Computed values

Sr4NiAu (No. 123) by r²SCAN (remark: without LO-TO splitting) => top optical phonon 133 cm⁻¹